Computed values

| Formula | Space group | Theory | Result |
|---|---|---|---|
| NpSi | Cmcm | r2SCAN | interband part of Im ε(ω) at a photon energy of 3 eV 14; interband part of Im ε(ω) at a photon energy of 5 eV 10 |
| Ca3Pu2MoN6 | C2/m | r2SCAN | net magnetic moment μ 0.00 μ_B/atom |
| Zr6Mn2Au | Immm | r2SCAN | ΔE_f -0.11 eV/atom |
| Y2Pd3Ge5 | Ibam | r2SCAN | unscreened free-electron (Drude) plasma energy 3.23 eV; unscreened plasma energy (minimum over polarisation directions) 2.40 eV; position of the lowest plasmon resonance 15.72 eV; negative of the ratio of the real to the imaginary part of the permittivity at 633 nm 0.09; solar absorptance α_s (opaque) 41 %; T_lum (film thickness 10 nm) 24 % |
| Ca2MgPt2Al3 | Cm | r2SCAN | interband part of Im ε(ω) at a photon energy of 0.5 eV 81; interband part of Im ε(ω) at a photon energy of 0.75 eV 39; interband part of Im ε(ω) at a photon energy of 1 eV 29; interband part of Im ε(ω) at a photon energy of 1.25 eV 23; interband part of Im ε(ω) at a photon energy of 1.5 eV 21; interband part of Im ε(ω) at a photon energy of 2 eV 8.9 |
| RhNiSr2 | Amm2 | r2SCAN | volume 26.6 Å³/atom |
| NbVSi2As2 | P4mm | r2SCAN | ρλ product along the least favorable axis 53.0 ×10⁻¹⁶ Ω m² |
| Al4ZnCu5 | P4/mmm | r2SCAN | optical dielectric constant (real part, 633 nm) -16; Im(ε) at 633 nm 40 |
| GaZnV4N2 | P-6m2 | r2SCAN | unsigned quadrupole coupling constant (QCC) of Ga 55.4 MHz; position of the highest-frequency peak in the gallium NQR spectrum 27.7 MHz; principal EFG component V_zz at the N site 0.29 ×10²¹ V/m²; N quadrupolar asymmetry parameter η_Q 0.50; unsigned quadrupole coupling constant (QCC) of N 0.142 MHz; position of the highest-frequency peak in the nitrogen NQR spectrum 0.124 MHz |
| CaAl2O4 | P21/m | GW (G0W0@r2SCAN) | calculated energy band gap 8.22 eV |
| Pa3Cs4Ge4O17 | C2/m | HSE06 | calculated direct gap E_g^dir 0.18 eV |
| SrBaGeSe4 | P21/m | r2SCAN+rVV10 | band gap pressure coefficient -47.2 meV/GPa; calculated V(dE_g/dV) 1.61 eV; calculated rate of change of the minimum vertical gap with the natural logarithm of volume 0.82 eV; modulus of hydrostatic compression 34.0 GPa |
| In2Ni8As | P4/mmm | r2SCAN | interband part of Im ε(ω) at a photon energy of 3 eV 9.4; interband part of Im ε(ω) at a photon energy of 5 eV 7.3 |
| C5H8CuO5 | P21/c | r2SCAN+rVV10 | local magnetic moment on Cu 0.70 μ_B |
| PdRhCa2P2 | Pmc21 | r2SCAN | average net Bader charge per Ca atom 1.43 e; average net Bader charge per Rh atom -0.63 e; average net Bader charge per Pd atom -0.59 e; average net Bader charge per P atom -0.83 e |
| Ir2V5Ti | P-4m2 | r2SCAN | N(E_F) 0.57 per eV per atom |
| Ga2BaO3S | Imm2 | r2SCAN with spin–orbit coupling | magnitude of the valence-band spin splitting 3 meV; SOC-induced conduction-band spin splitting 0.00 meV |
| Pa2GeS6 | Pnnm | r2SCAN+rVV10 | average net Bader charge per Pa atom 2.35 e; average net Bader charge per Ge atom 1.00 e; average net Bader charge per S atom -0.95 e |
| Sn3IrNi2Sc3 | P-62m | r2SCAN | closest Ni–Sn contact distance 2.63 angstrom; closest Ir–Sn contact distance 2.72 angstrom; closest Sc–Ir contact distance 2.85 angstrom |
| Zn4ZrHf | F-43m | r2SCAN | calculated energy band gap 0.00 eV |
| C19H16BrP | P21 | r2SCAN+rVV10 | ΔE(VB1–VB2) 0.00 eV |
| Fe5Mn3TaHf3 | P3m1 | r2SCAN | absolute value of the spin moment μ_S at the Hf site (SOC included) 0.56 μ_B; absolute value of the spin moment μ_S at the Ta site (SOC included) 0.79 μ_B; absolute value of the spin moment μ_S at the Mn site (SOC included) 2.35 μ_B; total spin moment (SOC included) 14.47 μB per formula unit |
| LiCsSbCl6 | P312 | r2SCAN+rVV10 | electron effective mass for density of states calculations 4.5 m₀; effective density of states in the conduction band at 300 K 2.4e+20 cm^-3; energy difference from the first conduction band to the next with the same spin 3.45 eV; hole mass 35 m₀; hole DOS mass m_dh 19 m₀; VB effective density of states at 300 K 2.1e+21 cm^-3 |
| Fe5Ge3O12 | Fdd2 | r2SCAN+U shifted to the HSE06 gap | long-wavelength index of refraction 2.05; electronic dielectric constant 4.20; refractive index at 589 nm 2.00; birefringence in the long-wavelength limit 0.016; optical anisotropy Δn (589 nm) 0.028; energy at which direct absorption first reaches 1 per micrometre 1.67 eV |